Simulation summary

MgAgZn2Se4 (space group C2); optPBE-vdW; density of states within about 0.4 eV of the Fermi level: 0.573 states/eV per atom